Calculated properties

Within BSE on r2SCAN, ClF3 [Pnma] is found to have a Cl K-edge linear dichroism of 1.89 Mb and a BSE core-exciton binding energy of the first Cl K-edge peak of 6.6 eV. Be2ClF7 [Cc] was studied in BSE on r2SCAN, where its Cl K-edge linear dichroism equals 1.43 Mb and its BSE core-exciton binding energy of the first Cl K-edge peak equals 7.0 eV.